Simulation summary

PBEsol ΔSCF on r2SCAN+rVV10 geometries gives a Cl atom (bonded to Si; accepting 2 H bonds from O) of intact adsorbed SiH2Cl2 on amorphous Al2O3 with 7.2 OH per nm² (coverage 0.90 per nm²) (remark: not checked against measurements; one small patch, and a learned potential made the glass; the surface is metastable, as it has a lower form; a bond of the surface opens) a core-level Cl 2p3/2 binding-energy shift (relative to Cl bonded to Si in gaseous SiH2Cl2) of -2.89 eV.
r2SCAN ΔSCF on r2SCAN+rVV10 geometries predicts that a Cl atom (in Cl2Si; bonded to Si, and to Ru of the surface) of reacted SiHCl3 (split into Cl2Si (on Ru), H (on Ru) and Cl (on Ru)) on pristine ruthenium (0001) substrate (areal coverage of 0.99 per square nanometer) (remark: not checked against measurements; other products may be lower) has a core-level Cl 2p3/2 binding-energy shift (relative to Cl bonded to Si in gaseous SiHCl3, after adding the adsorbate-free surface's work function) of -2.77 eV, an initial-state part of the Cl 2p3/2 shift (relative to Cl bonded to Si in gaseous SiHCl3, after adding the adsorbate-free surface's work function) of 0.35 eV and a final-state (screening) part of the Cl 2p3/2 shift (relative to Cl bonded to Si in gaseous SiHCl3, after adding the adsorbate-free surface's work function) of -3.12 eV.
r2SCAN ΔSCF on r2SCAN+rVV10 geometries predicts that a Cl atom (bonded to Al; accepting an H bond from O; one of 3 alike) of intact adsorbed AlCl3 on MgO(111) after surface hydroxylation, with 13.1 OH/nm² in bridging positions (areal coverage of 1.09 per square nanometer) (remark: not checked against measurements) has a core-level Cl 2p3/2 binding-energy shift (relative to Cl bonded to Al in gaseous AlCl3) of -5.92 eV, an initial-state part of the Cl 2p3/2 shift (relative to Cl bonded to Al in gaseous AlCl3) of -4.78 eV and a final-state (screening) part of the Cl 2p3/2 shift (relative to Cl bonded to Al in gaseous AlCl3) of -1.14 eV.
r2SCAN ΔSCF on r2SCAN+rVV10 geometries predicts that a Cl atom (in Cl5W; bonded to W; Cl-W 2.25 Å; one of 2 alike) of reacted WCl6 (split into Cl5W (on Ir and O) and Cl (on Ir)) on Ir(111) with one fcc-bound O atom per four top-layer Ir atoms (2×2 periodicity) (areal coverage of 0.98 per square nanometer) (remark: not checked against measurements; other products may be lower) has a core-level Cl 2p3/2 binding-energy shift (relative to Cl bonded to W in gaseous WCl6, after adding the adsorbate-free surface's work function) of -1.99 eV, an initial-state part of the Cl 2p3/2 shift (relative to Cl bonded to W in gaseous WCl6, after adding the adsorbate-free surface's work function) of 0.14 eV and a final-state (screening) part of the Cl 2p3/2 shift (relative to Cl bonded to W in gaseous WCl6, after adding the adsorbate-free surface's work function) of -2.13 eV.
r2SCAN ΔSCF on r2SCAN+rVV10 geometries gives a Cl atom (bonded to Ti of the surface) of the adsorbed product of the step SiMe3Cl → SiMe3* + Cl* on bare TiN(100) (coverage 0.86 per nm²) (remark: not checked against measurements; the product may have lower forms) a core-level Cl 2p3/2 binding-energy shift (relative to Cl bonded to Si in gaseous SiMe3Cl, after adding the adsorbate-free surface's work function) of -4.37 eV, an initial-state part of the Cl 2p3/2 shift (relative to Cl bonded to Si in gaseous SiMe3Cl, after adding the adsorbate-free surface's work function) of -1.94 eV and a final-state (screening) part of the Cl 2p3/2 shift (relative to Cl bonded to Si in gaseous SiMe3Cl, after adding the adsorbate-free surface's work function) of -2.43 eV.
HSE06 ΔSCF on r2SCAN+rVV10 geometries gives a Cl atom (in Cl3Zr; bonded to Zr) of the adsorbed product of the step N-H* + ZrCl4 → N-ZrCl3* + HCl on NH2- and NH-covered beta-phase Si3N4(0001) (6.0 and 6.0 per nm², respectively) (areal coverage of 0.67 per square nanometer) (remark: not checked against measurements; the product may have lower forms) a core-level Cl 2p3/2 binding-energy shift (relative to Cl bonded to Zr in gaseous ZrCl4) of -3.99 eV.
r2SCAN ΔSCF on r2SCAN+rVV10 geometries gives a Cl atom (bonded to Zr of the surface; accepting an H bond from O; one of 2 alike) of reacted SiH2Cl2 (split into SiH2 (on O) and 2 × Cl (on Zr)) on hydroxylated monoclinic ZrO2 (-111) facet with 4.5 μ-OH groups per nm² (areal coverage of 0.75 per square nanometer) (remark: not checked against measurements; other products may be lower) a core-level Cl 2p3/2 binding-energy shift (relative to Cl bonded to Si in gaseous SiH2Cl2) of -4.21 eV, an initial-state part of the Cl 2p3/2 shift (relative to Cl bonded to Si in gaseous SiH2Cl2) of -2.40 eV and a final-state (screening) part of the Cl 2p3/2 shift (relative to Cl bonded to Si in gaseous SiH2Cl2) of -1.81 eV.
HSE06 ΔSCF on r2SCAN+rVV10 geometries gives a Cl atom (in Cl3Zr; bonded to Zr) of the adsorbed product of the step O-H* + ZrCl4 → O-ZrCl3* + HCl on monoclinic HfO2(-111) hydroxylated to 2.3 bridged and 2.3 terminal OH groups/nm² (areal coverage of 0.76 per square nanometer) (remark: not checked against measurements; the product may have lower forms) a core-level Cl 2p3/2 binding-energy shift (relative to Cl bonded to Zr in gaseous ZrCl4) of -2.25 eV.
PBEsol ΔSCF on r2SCAN+rVV10 geometries predicts that a Cl atom (bonded to Si of the surface) of reacted PCl3 (split into Cl2P (on Ni and Si) and Cl (on Si)) on bare NiSi(010), in the setting Pnma, whose b is the shortest axis (coverage 0.89 per nm²) (remark: not checked against measurements; the thin slab distorts; the surface is metastable, as it has a lower form; other products may be lower) has a core-level Cl 2p3/2 binding-energy shift (relative to Cl bonded to P in gaseous PCl3, after adding the adsorbate-free surface's work function) of -2.99 eV.
HSE06 ΔSCF on r2SCAN+rVV10 geometries gives a Cl atom (in Cl3Si; bonded to Si; one of 3 alike) of reacted SiCl4 (split into Cl3Si (on O) and Cl (on Zn)) on hydroxylated wurtzite ZnO(0001), with 5.6 bridging OH per nm² (coverage 0.92 per nm²) (remark: not checked against measurements; the slab has an unscreened polarization field; other products may be lower) a core-level Cl 2p3/2 binding-energy shift (relative to Cl bonded to Si in gaseous SiCl4) of -3.13 eV.
PBEsol ΔSCF on r2SCAN+rVV10 geometries predicts that a Cl atom (bonded to B) of intact adsorbed BCl3 on amorphous InGaZnO4 bearing 6.9 OH groups per square nanometer (areal coverage of 0.86 per square nanometer) (remark: not checked against measurements; one small patch, and a learned potential made the glass; the surface is metastable, as it has a lower form; a bond of the surface opens) has a core-level Cl 2p3/2 binding-energy shift (relative to Cl bonded to B in gaseous BCl3) of -2.86 eV.
HSE06 ΔSCF on r2SCAN+rVV10 geometries predicts that a Cl atom (in Cl3Hf; bonded to Hf) of the adsorbed product of the step HfCl4 → HfCl3* + Cl* on clean β-Ga2O3(010) slab (areal coverage of 0.73 per square nanometer) (remark: not checked against measurements; the surface is metastable, as it has a lower form; the product may have lower forms) has a core-level Cl 2p3/2 binding-energy shift (relative to Cl bonded to Hf in gaseous HfCl4) of -0.91 eV.
PBEsol ΔSCF on r2SCAN+rVV10 geometries gives a Cl atom (bonded to Si of the surface) of reacted HfCl4 (split into Cl3Hf (on O) and Cl (on Si)) on amorphous SiO2 bearing 4.1 silicon-bound CH3 groups per square nanometer (areal coverage of 0.69 per square nanometer) (remark: not checked against measurements; one small patch, and a learned potential made the glass; other products may be lower) a core-level Cl 2p3/2 binding-energy shift (relative to Cl bonded to Hf in gaseous HfCl4) of -1.49 eV.
r2SCAN ΔSCF on r2SCAN+rVV10 geometries predicts that a Cl atom (bonded to Ti of the surface) of reacted SiHCl3 (split into Cl2HSi (on Si and Ti) and Cl (on Ti)) on pristine (001) facet of C54-type TiSi2 (areal coverage of 0.64 per square nanometer) (remark: not checked against measurements; the thin slab distorts; the surface is metastable, as it has a lower form; other products may be lower) has a core-level Cl 2p3/2 binding-energy shift (relative to Cl bonded to Si in gaseous SiHCl3, after adding the adsorbate-free surface's work function) of -4.70 eV, an initial-state part of the Cl 2p3/2 shift (relative to Cl bonded to Si in gaseous SiHCl3, after adding the adsorbate-free surface's work function) of -1.74 eV and a final-state (screening) part of the Cl 2p3/2 shift (relative to Cl bonded to Si in gaseous SiHCl3, after adding the adsorbate-free surface's work function) of -2.96 eV.
HSE06 ΔSCF on r2SCAN+rVV10 geometries gives a Cl atom (in ClMoO2; bonded to Mo) of the adsorbed product of the step MoO2Cl2 → MoO2Cl* + Cl* on clean (110) surface of InP (areal coverage of 0.68 per square nanometer) (remark: not checked against measurements; the product may have lower forms; less sure, as electrons probably drifted into a level that the hole pulls down) a core-level Cl 2p3/2 binding-energy shift (relative to Cl bonded to Mo in gaseous MoO2Cl2) of -2.16 eV.
r2SCAN ΔSCF on r2SCAN+rVV10 geometries predicts that a Cl atom (bonded to 3 In of the surface) of the adsorbed product of the step MoO2Cl2 → MoO2Cl* + Cl* on pristine bixbyite-type In2O3(111) (areal coverage of 0.56 per square nanometer) (remark: not checked against measurements; the product may have lower forms) has a core-level Cl 2p3/2 binding-energy shift (relative to Cl bonded to Mo in gaseous MoO2Cl2) of -2.01 eV, an initial-state part of the Cl 2p3/2 shift (relative to Cl bonded to Mo in gaseous MoO2Cl2) of -0.42 eV and a final-state (screening) part of the Cl 2p3/2 shift (relative to Cl bonded to Mo in gaseous MoO2Cl2) of -1.59 eV.